Computed values

Crystal & System & Functional & Remark & Result \\
\hline
α-cristobalite SiO2(101) with 4.9 single silanols per nm² & O atom (in C8H24N4O3Ta; bonded to H and O) of the adsorbed product of the step O-Ta(NMe2)4* + O3 → O-Ta(NMe2)3(NMeCH2-OOOH)* (earlier: Ta(NMe2)5 binds at O-H and loses NMe2 as HNMe2), coverage 0.61 per nm² & r²SCAN ΔSCF on r²SCAN+rVV10 geometries & not checked against measurements; the product may have lower forms & O 1s XPS shift, initial-state part (ref. O bonded to O in O3 gas) -0.77 eV \\
clean m-HfO2(001) & O atom (bonded to 2 O) of intact adsorbed O3, adsorbate coverage of 0.95 per nm² & r²SCAN ΔSCF on r²SCAN+rVV10 geometries & not checked against measurements; the surface is metastable, as it has a lower form; at best metastable, as a reacted form is lower; a bond of the surface opens & initial-state part of the O 1s shift (relative to O bonded to 2 O in gaseous O3) -3.59 eV \\
hydroxylated hexagonal La2O3(0001), with 10.0 OH per nm² & surface O atom (bonded to H and 3 La; donating an H bond to O; 0.1 Å below the adsorbate-free surface's top heavy atom) beside the adsorbed product of the step O-H* + O-Hf(C5H5)(NMe2)2* → (O)2Hf(C5H5)(NMe2)* + HNMe2 (earlier: HfCp(NMe2)3 binds at O-H and loses NMe2 as HNMe2), coverage 0.83 per nm² & r²SCAN ΔSCF on r²SCAN+rVV10 geometries & its lab check passed, but had no case like this; one of several forms of this termination; the surface is metastable, as it has a lower form; the substrate's O line converged slowly; the product may have lower forms & initial-state contribution to the O 1s core-level shift relative to the substrate peak 0.63 eV \\